Computed values

* ScTiRuO6 (Pmn21): r²SCAN+U largest atomic magnetic moment 1.33 μB, saturation magnetization 0.00 T, energy of the lowest non-ferromagnetic order relative to the ferromagnetic state -89 meV per magnetic atom
* CrMnBaO6 (P21/m): r²SCAN+U largest atomic magnetic moment 2.51 μB, saturation magnetization 0.00 T, energy of the lowest non-ferromagnetic order relative to the ferromagnetic state -7 meV per magnetic atom